Computed values

formula & symmetry & theory & remark & absorption onset (α = 1 μm⁻¹) [eV] \\
\hline
NiAs$_2$O$_4$ & P4$_2$/mbc & r²SCAN+U with independent particles and r²SCAN+U's gap, where absorption reaches 1 per μm & by direct transitions alone, 0.37 eV above the indirect gap & 3.54 \\